compound & system & functional & remark & onset temperature of the ALD window in a scan from 50 to 400 °C [°C] \\
\hline
thermal ALD of Ru on Ru(0001) from [RuCl2(CO)3]2, then SiH4 & doses: 10 Pa for 2 s then 100 Pa for 10 s, with 5 s purges & a mean-field microkinetic model on r2SCAN+rVV10//rev-vdW-DF2 (worse than guessing on published processes) & this model missed its lab check; the model has no sink for the precursor's carbon, so any that stays limits growth; some by-products' volatility is assumed; the window has gaps & 150 \\
Rh thermal ALD process Rh(CH$_2$CHCH$_2$)$_3$/NH$_3$/H$_2$ on Rh(111) & doses: 10 Pa for 2 s then 100 Pa for 10 s then 100 Pa for 10 s, with 5 s purges & a mean-field microkinetic model on optB88-vdW//rev-vdW-DF2 (worse than guessing on published processes) & this model missed its lab check; the model has no sink for the precursor's carbon, so any that stays limits growth; the window has gaps & 50 \\